formula, symmetry, case, functional, ionization potential [eV]
BaZnP2O7, "P-1, triclinic", "(010) face, O termination above O and O, from the bulk band edges", HSE, 8.35
HgCd7Te8, F-43m, "(110) surface, ending in half a plane of Cd4Te4 over HgCd3Te4, from the bulk band edges", r²SCAN+rVV10, 5.60
AlVO3, P-1, "(001) surface, ending in V over 3 O, from the bulk band edges", r²SCAN+U, 4.36
rock salt NaBr, -, "(210) face, NaBr termination above NaBr, from the bulk band edges", r²SCAN+rVV10, 6.63
CdInPS, R3m, "(01-18) surface, ending in CdInPS over CdInPS, from the bulk band edges", HSE, 5.83
Ba3Cu2O5, "Immm, orthorhombic", "(112) face, BaO termination above Cu, from the bulk band edges", HSE, 3.89
Eu3As2S8, "R-3c, rhombohedral", "(10-11) face, Eu termination above S, from the bulk band edges", HSE, 5.03
Mg3CdS4, "P-43m, cubic", "(210) face, a half-occupied layer of Mg termination above 2 S, from the bulk band edges", HSE, 6.97
KTlBr4, "Pnna, orthorhombic", "(101) face, K termination above Br, from the bulk band edges", HSE, 6.82
BiAuOTe, "P4/nmm, tetragonal", "(001) face, a half-occupied layer of Au termination above Te, from the bulk band edges", HSE, 5.27
Ag2InGaO4, P-3m1, "(10-10) surface, ending in AgO2 over InGa, from the bulk band edges", HSE, 6.42
AgGaGeSe4, "I-4, tetragonal", "(100) face, a half-occupied layer of Se termination above a half-occupied layer of Se and AgGaGe, from the bulk band edges", r²SCAN+rVV10, 6.42